trigonal Zr3N (space group P-31m) by r²SCAN => density 6.46 g/cm³, energy above competing phases 33 meV/atom, cohesive energy 6.47 eV/atom, states at Fermi level 0.47 per eV per atom
rhombohedral CaFe2C4O12 (space group R-3) by r²SCAN+U => density 3.21 g/cm³
monoclinic RuScFeO5 (space group P2/m) by r²SCAN+U => density 4.87 g/cm³, energy above competing phases 68 meV/atom
orthorhombic Ag4Ba2O3 (space group Cmmm) by r²SCAN => density 6.98 g/cm³, energy above competing phases 212 meV/atom, cohesive energy 3.83 eV/atom, states at Fermi level 0.08 per eV per atom